At the r2SCAN on r2SCAN+rVV10 geometries level, an unsupported (211) nanosheet comprising 5 cationic layers of antipolar Pbca-HfO₂ (indexed on a 10.0 × 5.2 × 5.0 Å cell, bare) (remark: not checked against measurements) shows a surface energy (mean of both faces) of 1.38 J/m², an energy relative to the bulk monoclinic (P21/c) phase of 428.4 meV per cation, an energy of the crystal that it was cut from relative to the bulk monoclinic (P21/c) phase of 44.1 meV per cation and a magnitude of the difference between its faces' vacuum levels of 0.00 eV.
According to HISS, interstitial O in a non-crystalline In-Ga-Zn mixed oxide (In:Ga:Zn = 2:1:1 by moles of metal) (at a site where it rests at charge 0 as a peroxide ion, with O bonded to Ga at 2.01 Å, In at 2.18 Å, and O bonded to In at 2.20 Å, In at 2.21 Å, In at 2.60 Å, Fermi level at the conduction band minimum, against ½O2) (remark: a learned potential made the glass; not checked against measurements, and a related check on crystals missed; a single hole may be bound too weakly; one site in one model) has a formation energy (charge -1) of 0.04 eV.